Simulation summary

A surface Al atom (bonded to 2 F and 2 O; 2.4 Å below the surface's top heavy atom) of amorphous Al2O3 surface at a coverage of 7.2 F atoms per nm² was studied in r²SCAN ΔSCF on r²SCAN+rVV10 geometries (remark: its lab check passed, but had no case like this; one small patch, and a learned potential made the glass; the surface is metastable, as it has a lower form; its calibration, in a metal, may not carry over), where its binding energy E_b of the aluminum 2p3/2 level with respect to the vacuum level on a scale anchored to one measured peak equals 81.94 eV.